Computed values

r2SCAN meta-GGA run on tetragonal Cu4TiTe4 (space group I-42m, no. 121), (001)-oriented surface, Cu-terminated, with 2 Te beneath finished: azimuthally averaged tensile surface stress = -0.1 N/m
HSE06 hybrid DFT run on monoclinic RbIn3S5 (space group P2/m, no. 10), (100)-oriented surface, terminated by a half-occupied layer of S, with S and InS beneath, from the bulk band edges finished: electron affinity = 4.53 eV
HSE06 hybrid DFT run on wurtzite AlN (space group P63mc), Hf on Al's site (remark: further charges may be stable) finished: ZPL position for hole capture by a center of charge 0 = 4.96 eV, Franck–Condon relaxation energy on hole trapping by the 0 charge state = 0.97 eV, mean energy of the phonons coupled to hole capture by a centre of charge 0 = 74 meV, S (Huang–Rhys, lower bound) for h⁺ capture at q = 0 = 13.1, classical NMP hole-capture barrier (initial charge state 0) = 4.12 eV, luminescence band maximum for radiative capture of a hole by the defect with charge 0 = 3.99 eV
r2SCAN meta-GGA run on tetragonal HfV2 (space group I4122, no. 98), (110)-oriented surface, terminated by a half-occupied layer of Hf, with 2 V beneath finished: surface energy σ = 2.34 J/m^2